First-principles data

SiCl3 adsorbed on Ni-terminated δ-Ni2Si(100) (axes b < a < c) precovered with 5.7 SiCl per nm², 1.05 nm² cell; rev-vdW-DF2 (remark: the layer rearranges into a higher form than its reference, and a lower one may exist); shortest bond from adsorbate Cl to surface Ni: 2.27 Å; shortest bond from adsorbate Si to surface Ni: 2.29 Å; longest Cl-Si bond length within the adsorbate: 2.21 Å